Relaxed structures from a DFT study of CH on Se's site in free-standing monolayer 1T-HfSe2

They can include metastable forms and reference structures, such as a clean host or a free molecule. Learned potentials proposed many of the starting structures, and made any amorphous part.

A slab (CHHf36Se71, charge -2, net moment 1 μB), relaxed in r2SCAN+rVV10:
109
Lattice="22.5286 0 0 -11.2643 19.5103 0 0 0 19" pbc="T T F"
Se 1.925 1.061 7.69
Se 20.609 1.061 7.689
Se 0.003 4.389 7.692
Se 5.65 1.08 7.79
Se 9.392 1.083 7.822
Se 13.141 1.083 7.824
Se 16.884 1.08 7.787
Se 3.745 4.33 7.766
Se 7.518 4.339 7.803
Se 11.267 4.335 7.825
Se 15.016 4.34 7.801
Se 18.789 4.329 7.765
Se -1.878 7.605 7.788
Se 1.882 7.606 7.791
Se 5.636 7.595 7.806
Se 9.392 7.591 7.819
Se 13.142 7.591 7.815
Se 16.898 7.595 7.807
Se -3.751 10.845 7.816
Se 0.003 10.846 7.829
Se 3.756 10.845 7.819
Se 7.509 10.843 7.825
Se 11.267 10.839 7.81
Se 15.025 10.843 7.825
Se -5.625 14.09 7.817
Se -1.873 14.093 7.834
Se 1.878 14.092 7.831
Se 5.63 14.091 7.821
Se 9.387 14.088 7.801
Se 13.148 14.089 7.804
Se -7.495 17.334 7.783
Se -3.747 17.343 7.826
Se 0.002 17.344 7.826
Se 3.753 17.343 7.825
Se 7.5 17.335 7.783
Se 11.266 17.36 7.762
Hf 3.733 0.011 9.319
Hf 18.801 0.014 9.317
Hf 0.002 0.187 9.345
Hf -1.714 3.16 9.349
Hf 5.579 3.259 9.32
Hf 16.952 3.261 9.318
Hf -3.729 6.457 9.321
Hf 0.001 6.481 9.322
Hf 3.733 6.457 9.322
Hf 9.422 16.303 9.317
Hf 13.112 16.303 9.318
Hf 7.499 0.008 9.38
Hf 11.266 0.003 9.387
Hf 15.032 0.009 9.377
Hf 1.717 3.16 9.351
Hf 9.376 3.252 9.377
Hf 13.157 3.252 9.376
Hf 7.5 6.5 9.362
Hf 11.268 6.504 9.376
Hf 15.034 6.503 9.361
Hf -5.622 9.748 9.378
Hf -1.879 9.745 9.382
Hf 1.88 9.744 9.383
Hf 5.626 9.748 9.379
Hf 9.388 9.761 9.375
Hf 13.148 9.762 9.374
Hf -7.513 13.021 9.376
Hf -3.758 13.005 9.388
Hf 0 13.001 9.388
Hf 3.76 13.006 9.388
Hf 7.518 13.021 9.376
Hf 11.268 13.02 9.358
Hf -5.641 16.261 9.377
Hf -1.882 16.259 9.388
Hf 1.883 16.26 9.388
Hf 5.645 16.263 9.376
C 0.001 2.167 10.206
Se 3.707 2.168 10.882
Se 7.483 2.181 10.912
Se 11.266 2.175 10.939
Se 15.048 2.181 10.91
Se 18.825 2.169 10.881
Se -1.852 5.376 10.88
Se 1.854 5.376 10.882
Se 5.612 5.408 10.903
Se 9.381 5.423 10.93
Se 13.151 5.423 10.927
Se 16.919 5.408 10.905
Se -3.752 8.639 10.913
Se 0.001 8.646 10.92
Se 3.755 8.64 10.913
Se 7.51 8.664 10.936
Se 11.265 8.671 10.93
Se 15.023 8.664 10.936
Se -5.638 11.92 10.934
Se -1.878 11.916 10.945
Se 1.881 11.915 10.942
Se 5.641 11.921 10.936
Se 9.394 11.93 10.928
Se 13.138 11.93 10.932
Se -7.534 15.192 10.909
Se -3.761 15.177 10.947
Se 0.001 15.174 10.942
Se 3.764 15.178 10.945
Se 7.536 15.193 10.909
Se 11.266 15.2 10.906
Se -5.654 18.439 10.913
Se -1.883 18.432 10.938
Se 1.886 18.433 10.94
Se 5.657 18.439 10.909
Se -9.412 18.469 10.878
Se 9.415 18.469 10.879
H -0.002 2.158 11.311

A slab (CHHf36Se71, charge +1, net moment 2 μB), relaxed in HSE06:
109
Lattice="22.623 0 0 -11.3115 19.5921 0 0 0 19" pbc="T T F"
Se 1.923 1.068 7.687
Se 20.7 1.069 7.687
Se 0 4.4 7.688
Se 5.662 1.086 7.764
Se 9.427 1.087 7.784
Se 13.196 1.087 7.784
Se 16.961 1.086 7.764
Se 3.748 4.343 7.754
Se 18.875 4.343 7.754
Se 7.539 4.353 7.773
Se 11.312 4.351 7.784
Se 15.084 4.353 7.773
Se -1.886 7.627 7.767
Se 1.886 7.627 7.767
Se 5.653 7.62 7.775
Se 9.426 7.62 7.78
Se 13.198 7.62 7.78
Se 16.97 7.62 7.776
Se -3.768 10.887 7.789
Se 0 10.886 7.792
Se 3.769 10.887 7.788
Se 7.537 10.887 7.787
Se 11.312 10.886 7.781
Se 15.086 10.887 7.787
Se -1.885 14.15 7.796
Se 1.885 14.15 7.795
Se -5.653 14.15 7.788
Se 5.653 14.15 7.787
Se 9.426 14.152 7.775
Se 13.198 14.152 7.776
Se -7.535 17.412 7.765
Se -3.769 17.414 7.79
Se 0 17.415 7.794
Se 3.769 17.415 7.789
Se 7.535 17.412 7.765
Se 11.312 17.44 7.754
Hf 3.745 0.015 9.309
Hf 7.528 0.009 9.346
Hf 11.312 0.005 9.35
Hf 15.095 0.009 9.346
Hf 18.879 0.016 9.31
Hf 5.6 3.269 9.304
Hf 9.412 3.265 9.34
Hf 13.211 3.265 9.341
Hf 17.023 3.27 9.305
Hf 0.001 6.501 9.311
Hf 3.746 6.482 9.307
Hf 7.527 6.523 9.329
Hf 11.312 6.527 9.336
Hf 15.096 6.523 9.329
Hf 18.877 6.482 9.307
Hf -5.648 9.785 9.345
Hf 5.648 9.785 9.345
Hf 9.423 9.798 9.338
Hf 13.2 9.799 9.338
Hf -7.548 13.075 9.345
Hf 7.548 13.075 9.344
Hf 11.311 13.078 9.33
Hf -5.67 16.334 9.349
Hf 5.67 16.334 9.348
Hf 9.458 16.375 9.306
Hf 13.165 16.375 9.306
Hf 0 0.189 9.352
Hf -1.723 3.173 9.353
Hf 1.724 3.173 9.352
Hf -1.886 9.781 9.351
Hf 1.886 9.781 9.35
Hf -3.775 13.059 9.354
Hf 0 13.056 9.355
Hf 3.775 13.06 9.353
Hf -1.89 16.33 9.353
Hf 1.89 16.33 9.353
C 0 2.177 10.209
Se 3.732 2.176 10.875
Se 7.521 2.188 10.886
Se 11.311 2.184 10.9
Se 15.102 2.188 10.887
Se 18.891 2.175 10.875
Se -1.863 5.409 10.877
Se 1.864 5.41 10.877
Se 5.64 5.433 10.885
Se 9.42 5.445 10.896
Se 13.203 5.445 10.896
Se 16.983 5.433 10.886
Se -3.769 8.685 10.89
Se 0 8.689 10.893
Se 3.769 8.685 10.89
Se 7.54 8.701 10.898
Se 11.312 8.707 10.897
Se 15.083 8.701 10.898
Se -5.661 11.971 10.904
Se -1.887 11.968 10.91
Se 1.888 11.968 10.909
Se 5.661 11.971 10.904
Se 9.432 11.977 10.898
Se 13.191 11.977 10.898
Se -3.777 15.241 10.909
Se 0 15.24 10.91
Se 3.777 15.24 10.908
Se -7.56 15.252 10.889
Se 7.56 15.252 10.889
Se 11.311 15.258 10.886
Se -9.444 18.54 10.875
Se -5.671 18.514 10.89
Se -1.889 18.51 10.906
Se 1.889 18.51 10.906
Se 5.671 18.514 10.89
Se 9.443 18.54 10.876
H 0.003 2.194 11.313

A slab (CHHf36Se71, net moment 1 μB), relaxed in HSE06:
109
Lattice="22.623 0 0 -11.3115 19.5921 0 0 0 19" pbc="T T F"
Se 1.995 0.913 7.792
Se -0.098 4.533 7.794
Se 5.704 1.064 7.93
Se 3.67 4.295 7.889
Se 18.764 4.441 7.949
Se 1.888 7.672 7.928
Se 11.343 17.295 7.948
Se 9.454 1.09 8.005
Se 13.237 1.105 8.027
Se 7.509 4.335 7.982
Se 11.302 4.351 8.028
Se 15.08 4.366 8.05
Se 5.623 7.6 7.981
Se 9.406 7.607 8.013
Se 13.176 7.618 8.044
Se -1.943 7.696 7.976
Se 16.915 7.656 8.006
Se -3.788 10.906 8.018
Se 0.009 10.919 7.996
Se 3.786 10.907 8.003
Se 7.534 10.877 8.027
Se 11.3 10.866 8.043
Se 15.064 10.874 8.029
Se -5.645 14.124 8.019
Se 9.436 14.142 8.048
Se 13.203 14.086 8.005
Se -1.866 14.161 8.001
Se 1.915 14.174 8.019
Se 5.689 14.177 8.026
Se -7.502 17.327 7.977
Se -3.735 17.406 7.998
Se 0.036 17.429 8.02
Se 3.821 17.444 8.038
Se 17.076 1.1 8.088
Se 7.605 17.504 8.087
Se 21.011 1.248 8.281
Hf 1.622 3.113 9.281
Hf 5.565 3.246 9.479
Hf -1.965 3.602 9.486
Hf 3.71 6.462 9.478
Hf 7.492 6.502 9.542
Hf 0.014 6.614 9.456
Hf -3.838 6.661 9.55
Hf -1.876 9.848 9.547
Hf -9.348 16.203 9.548
Hf -5.606 16.309 9.548
Hf -11.059 19.358 9.483
Hf -7.463 19.563 9.456
Hf 11.319 0.008 9.579
Hf 15.091 0.026 9.59
Hf 9.39 3.261 9.57
Hf 13.179 3.281 9.6
Hf 16.952 3.304 9.62
Hf 11.275 6.522 9.591
Hf 15.046 6.546 9.613
Hf -5.674 9.838 9.594
Hf 1.896 9.818 9.553
Hf 5.635 9.768 9.569
Hf 9.401 9.768 9.59
Hf 13.172 9.783 9.612
Hf -7.514 13.025 9.595
Hf 7.546 13.039 9.597
Hf 11.306 13.023 9.611
Hf -3.743 13.077 9.573
Hf 0.02 13.085 9.568
Hf 3.782 13.063 9.578
Hf -1.855 16.331 9.569
Hf 1.912 16.342 9.578
Hf 5.682 16.321 9.588
Hf 9.452 16.298 9.618
Hf -3.745 19.589 9.555
Hf 7.536 19.59 9.741
C -0.39 1.95 9.78
H -0.857 1.671 10.745
Se 3.564 2.169 10.945
Se 1.775 5.267 10.944
Se 7.461 2.184 11.083
Se 11.287 2.183 11.135
Se 18.941 2.295 11.124
Se 5.569 5.392 11.067
Se 9.372 5.429 11.125
Se 16.972 5.493 11.145
Se -1.862 5.554 11.127
Se 3.737 8.634 11.081
Se -3.759 8.748 11.143
Se 0.006 8.716 11.087
Se 7.503 8.667 11.124
Se 5.649 11.948 11.133
Se -1.864 11.991 11.131
Se 1.901 11.98 11.135
Se -7.501 15.227 11.142
Se -3.743 15.247 11.132
Se 11.357 15.217 11.144
Se 0.031 15.255 11.136
Se 3.804 15.256 11.139
Se -9.32 18.469 11.126
Se -5.645 18.504 11.088
Se -1.87 18.513 11.137
Se 1.918 18.523 11.14
Se 9.573 18.52 11.123
Se 15.091 2.198 11.16
Se 13.172 5.446 11.167
Se 11.285 8.692 11.16
Se 15.076 8.72 11.159
Se 9.417 11.949 11.165
Se -5.635 11.984 11.169
Se 13.204 11.962 11.158
Se 7.564 15.235 11.157
Se 5.683 18.518 11.208

A slab (CHHf36Se71, charge +1), relaxed in rev-vdW-DF2:
109
Lattice="22.4991 0 0 -11.2495 19.4848 0 0 0 19" pbc="T T F"
Se 1.983 0.91 7.77
Se -0.096 4.511 7.773
Se 5.679 1.062 7.909
Se 3.648 4.272 7.867
Se 18.652 4.411 7.937
Se 1.884 7.634 7.913
Se -7.473 17.23 7.946
Se 11.27 17.196 7.932
Se 9.406 1.087 7.982
Se 13.171 1.103 8.016
Se 7.471 4.317 7.964
Se 11.241 4.329 8.018
Se 14.997 4.345 8.045
Se -1.94 7.645 7.953
Se 5.599 7.557 7.965
Se 9.359 7.567 8.009
Se 13.105 7.575 8.038
Se 16.817 7.61 8.003
Se -3.775 10.842 7.992
Se 3.769 10.849 7.984
Se 7.494 10.816 8.015
Se 11.239 10.806 8.035
Se 14.978 10.811 8.017
Se 0.012 10.854 7.969
Se -5.621 14.04 7.989
Se 13.125 14.005 7.997
Se -1.854 14.083 7.977
Se 1.908 14.092 7.99
Se 5.664 14.102 8.014
Se 9.385 14.062 8.039
Se -3.717 17.315 7.965
Se 0.035 17.338 7.99
Se 3.801 17.35 8.018
Se 16.988 1.094 8.079
Se 7.564 17.413 8.077
Se 20.871 1.225 8.273
Hf 1.614 3.097 9.297
Hf 0.008 6.566 9.441
Hf -7.433 19.456 9.436
Hf 7.517 0.003 9.548
Hf 5.533 3.229 9.471
Hf -1.958 3.581 9.489
Hf 3.688 6.424 9.473
Hf 7.445 6.463 9.547
Hf -1.86 9.795 9.534
Hf -9.296 16.114 9.545
Hf -5.572 16.223 9.527
Hf -11.001 19.246 9.485
Hf 11.253 0.011 9.573
Hf 15.007 0.027 9.589
Hf 9.341 3.244 9.57
Hf 13.11 3.261 9.606
Hf 16.865 3.284 9.639
Hf 11.21 6.485 9.598
Hf 14.959 6.504 9.628
Hf -3.816 6.625 9.552
Hf 5.605 9.715 9.57
Hf 9.346 9.713 9.596
Hf 13.095 9.726 9.623
Hf -5.645 9.78 9.597
Hf 1.886 9.755 9.551
Hf -7.478 12.953 9.593
Hf -3.722 13.005 9.553
Hf 0.024 13.014 9.553
Hf 3.761 12.987 9.574
Hf 7.505 12.97 9.602
Hf 11.237 12.951 9.622
Hf -1.841 16.245 9.551
Hf 5.652 16.229 9.587
Hf 9.401 16.212 9.634
Hf 1.907 16.256 9.567
C -0.373 1.949 9.788
Hf 7.487 19.477 9.759
H -0.843 1.674 10.764
Se 3.552 2.157 10.96
Se 1.77 5.242 10.962
Se 7.415 2.169 11.093
Se 5.54 5.362 11.078
Se 9.322 5.397 11.147
Se -1.841 5.529 11.14
Se 3.713 8.584 11.096
Se 7.461 8.622 11.147
Se 0.005 8.672 11.093
Se -1.854 11.928 11.132
Se 1.89 11.92 11.136
Se -7.455 15.149 11.148
Se -3.723 15.165 11.129
Se 0.024 15.17 11.134
Se -9.256 18.373 11.136
Se -5.612 18.4 11.088
Se -1.858 18.408 11.134
Se 11.222 2.168 11.153
Se 15.003 2.18 11.181
Se 18.838 2.29 11.153
Se 13.099 5.415 11.188
Se 16.886 5.466 11.173
Se 11.221 8.644 11.184
Se -3.734 8.702 11.154
Se 14.999 8.678 11.185
Se -5.597 11.925 11.169
Se 5.615 11.882 11.152
Se 9.365 11.885 11.184
Se 13.139 11.9 11.182
Se 7.515 15.15 11.177
Se 11.302 15.138 11.166
Se 3.778 15.176 11.15
Se 1.906 18.415 11.151
Se 5.644 18.413 11.23
Se 9.529 18.414 11.15

A slab (CHHf36Se71, net moment 1 μB), relaxed in rev-vdW-DF2:
109
Lattice="22.4991 0 0 -11.2495 19.4848 0 0 0 19" pbc="T T F"
Se 1.912 1.061 7.666
Se 5.632 1.074 7.745
Se 16.867 1.075 7.744
Se 20.588 1.061 7.667
Se 3.726 4.317 7.723
Se 7.5 4.328 7.749
Se 14.999 4.328 7.75
Se 18.773 4.318 7.724
Se 0 4.373 7.666
Se -1.872 7.589 7.748
Se 1.872 7.589 7.746
Se -7.489 17.316 7.747
Se 7.49 17.316 7.745
Se 11.25 17.346 7.725
Se 9.375 1.076 7.769
Se 13.124 1.076 7.769
Se 11.25 4.324 7.762
Se 5.623 7.579 7.75
Se 9.374 7.578 7.755
Se 13.125 7.578 7.756
Se 16.877 7.58 7.752
Se -3.745 10.829 7.774
Se 0 10.828 7.78
Se 3.744 10.829 7.771
Se 7.495 10.828 7.764
Se 11.25 10.826 7.756
Se 15.005 10.828 7.766
Se -5.619 14.074 7.773
Se -1.875 14.072 7.785
Se 1.874 14.072 7.784
Se 5.619 14.074 7.771
Se 9.373 14.073 7.751
Se 13.128 14.073 7.752
Se -3.748 17.318 7.778
Se 0 17.318 7.783
Se 3.748 17.318 7.777
Hf 3.722 0.016 9.303
Hf 15.013 0.01 9.35
Hf 18.778 0.017 9.303
Hf 1.716 3.156 9.349
Hf 9.359 3.246 9.335
Hf 13.139 3.246 9.336
Hf 5.567 3.251 9.29
Hf 16.931 3.252 9.29
Hf 3.725 6.443 9.291
Hf 18.776 6.442 9.293
Hf 0.001 6.463 9.303
Hf 7.486 6.486 9.319
Hf 11.25 6.491 9.327
Hf 15.014 6.487 9.32
Hf -5.616 9.73 9.34
Hf 5.616 9.73 9.338
Hf 9.371 9.744 9.328
Hf 13.128 9.745 9.329
Hf -7.506 13.003 9.34
Hf 7.506 13.003 9.338
Hf 11.25 13.007 9.321
Hf 9.407 16.285 9.292
Hf 13.092 16.285 9.293
Hf 7.486 0.009 9.351
Hf 11.25 0.006 9.353
Hf 0 0.183 9.351
Hf -1.716 3.156 9.35
Hf -1.876 9.726 9.354
Hf 1.876 9.726 9.353
Hf -3.755 12.987 9.358
Hf 0 12.984 9.359
Hf 3.755 12.987 9.355
Hf -5.64 16.244 9.353
Hf -1.881 16.24 9.358
Hf 1.881 16.241 9.357
Hf 5.64 16.245 9.351
C 0.001 2.165 10.221
Se 3.712 2.168 10.883
Se 7.477 2.181 10.897
Se 11.25 2.175 10.913
Se 15.022 2.181 10.897
Se 18.788 2.167 10.883
Se -1.857 5.377 10.885
Se 1.858 5.377 10.884
Se 5.608 5.402 10.888
Se 9.368 5.417 10.903
Se 13.13 5.417 10.904
Se 16.891 5.402 10.89
Se -3.752 8.631 10.9
Se 0.001 8.636 10.907
Se 3.753 8.632 10.898
Se 7.501 8.651 10.904
Se 11.249 8.659 10.903
Se 14.998 8.651 10.906
Se -5.633 11.902 10.918
Se -1.878 11.9 10.929
Se 1.879 11.9 10.927
Se 5.634 11.902 10.915
Se 9.382 11.91 10.905
Se 13.117 11.91 10.906
Se -7.525 15.167 10.9
Se -3.757 15.156 10.928
Se 0.001 15.155 10.929
Se 3.758 15.156 10.926
Se 7.525 15.167 10.898
Se 11.249 15.175 10.89
Se -9.396 18.435 10.885
Se -5.645 18.415 10.906
Se -1.879 18.409 10.926
Se 1.88 18.409 10.925
Se 5.645 18.414 10.904
Se 9.396 18.435 10.884
H 0.003 2.165 11.334

A slab (CHHf36Se71, charge -1), relaxed in rev-vdW-DF2:
109
Lattice="22.4991 0 0 -11.2495 19.4848 0 0 0 19" pbc="T T F"
Se 1.915 1.059 7.668
Se 20.585 1.06 7.669
Se 3.731 4.318 7.727
Se 18.768 4.319 7.729
Se 0 4.376 7.667
Se 11.25 17.342 7.728
Se 5.636 1.073 7.757
Se 9.377 1.076 7.789
Se 13.122 1.076 7.789
Se 16.863 1.074 7.758
Se 7.504 4.328 7.765
Se 11.25 4.324 7.783
Se 14.996 4.328 7.766
Se -1.873 7.592 7.756
Se 1.872 7.592 7.755
Se 5.626 7.581 7.763
Se 9.375 7.577 7.772
Se 13.124 7.577 7.773
Se 16.873 7.581 7.765
Se -3.745 10.83 7.788
Se 0 10.83 7.794
Se 3.745 10.831 7.786
Se 7.495 10.827 7.779
Se 11.25 10.824 7.771
Se 15.004 10.827 7.781
Se -5.618 14.074 7.788
Se -1.874 14.073 7.802
Se 1.874 14.073 7.801
Se 5.618 14.075 7.786
Se 9.372 14.07 7.762
Se 13.128 14.07 7.763
Se -7.485 17.314 7.757
Se -3.746 17.318 7.795
Se 0 17.319 7.802
Se 3.746 17.319 7.795
Se 7.486 17.315 7.756
Hf 3.72 0.016 9.309
Hf 18.778 0.018 9.309
Hf -1.716 3.157 9.349
Hf 1.714 3.156 9.349
Hf 5.565 3.251 9.297
Hf 16.932 3.253 9.299
Hf 3.726 6.443 9.295
Hf 18.775 6.442 9.298
Hf 0.001 6.463 9.307
Hf 7.486 6.486 9.334
Hf 11.25 6.49 9.345
Hf 15.014 6.487 9.336
Hf 9.37 9.744 9.343
Hf 13.128 9.745 9.344
Hf 11.249 13.006 9.332
Hf 9.407 16.286 9.296
Hf 13.09 16.284 9.296
Hf 7.486 0.009 9.368
Hf 11.25 0.006 9.373
Hf 15.014 0.01 9.368
Hf 0 0.185 9.351
Hf 9.358 3.246 9.354
Hf 13.139 3.246 9.355
Hf -5.616 9.73 9.353
Hf -1.876 9.726 9.366
Hf 1.877 9.726 9.365
Hf 5.616 9.731 9.351
Hf -7.506 13.004 9.352
Hf -3.755 12.987 9.372
Hf 0 12.984 9.374
Hf 3.755 12.987 9.37
Hf 7.506 13.004 9.35
Hf -5.64 16.245 9.367
Hf -1.881 16.241 9.375
Hf 1.88 16.241 9.374
Hf 5.64 16.245 9.366
C 0 2.166 10.219
Se 3.706 2.169 10.887
Se 7.473 2.182 10.91
Se 11.249 2.176 10.931
Se 15.026 2.182 10.911
Se 18.793 2.169 10.888
Se -1.856 5.374 10.887
Se 1.857 5.374 10.886
Se 5.604 5.401 10.897
Se 9.367 5.417 10.919
Se 13.131 5.417 10.92
Se 16.895 5.401 10.899
Se -3.751 8.629 10.909
Se 0.001 8.633 10.915
Se 3.752 8.629 10.907
Se 7.5 8.652 10.917
Se 11.249 8.66 10.917
Se 14.999 8.652 10.919
Se -5.634 11.902 10.93
Se -1.878 11.899 10.942
Se 1.878 11.899 10.941
Se 5.634 11.902 10.927
Se 9.382 11.912 10.917
Se 13.116 11.911 10.918
Se -7.528 15.169 10.909
Se -3.758 15.157 10.942
Se 0.001 15.155 10.945
Se 3.759 15.156 10.941
Se 7.528 15.168 10.907
Se 11.25 15.177 10.896
Se -9.4 18.436 10.887
Se -5.648 18.416 10.917
Se -1.881 18.409 10.943
Se 1.881 18.409 10.943
Se 5.649 18.416 10.916
Se 9.4 18.436 10.887
H -0.002 2.175 11.333
